Simulation summary

Q: What does ωB97M-V//ωB97X-D3(BJ) give for the gas-phase reaction between SiH(CH₃)₃ and SiF₂ yielding the insertion product CH₃SiH(CH₃)SiF₂CH₃?
A: The ΔH of reaction at 298 K is -118.7 kJ/mol, the ΔG of reaction at 100 °C and 1 bar is -62.6 kJ/mol, the ΔG of reaction at 200 °C and 1 bar is -46.8 kJ/mol, the ΔG of reaction at 300 °C and 1 bar is -31.1 kJ/mol and the ΔG of reaction at 400 °C and 1 bar is -15.4 kJ/mol.

Q: What does PBE0-D3(BJ)//ωB97X-D3(BJ) give for the gas-phase reaction MoCp2 + Si(NH2)(OSiH3)3 → MoH(NHSi(OSiH3)3)Cp2 (second reactant: a molecular model of an amino group on oxide; surface modeled: silicon oxynitride) (remark: not checked against measurements)?
A: The ΔH of reaction at 298 K is -89.5 kJ/mol.

Q: What does CCSD(T)//ωB97X-D3(BJ) give for the protonolysis reaction Ta(CH₃)₂(OH)Cl₂(g) + H₂O(g) → Ta(CH₃)(OH)₂Cl₂(g) + CH₄(g) (remark: the same calculation in ωB97M-V missed its lab check on transition metals' reaction enthalpies)?
A: The ΔH of reaction at 298 K is -144.4 kJ/mol.

Task: estimate the ωB97M-V//ωB97X-D3(BJ) result for the gas-phase protolysis PtH2(MeCp)(CH3) + H2 → PtH3(MeCp) + CH4 (remark: this method missed its lab check on transition metals' reaction enthalpies).
Answer: ΔH of reaction at 298 K -82.5 kJ/mol, ΔG of reaction at 100 °C and 1 bar -91.1 kJ/mol, ΔG of reaction at 200 °C and 1 bar -93.2 kJ/mol, ΔG of reaction at 300 °C and 1 bar -95.0 kJ/mol and ΔG of reaction at 400 °C and 1 bar -96.6 kJ/mol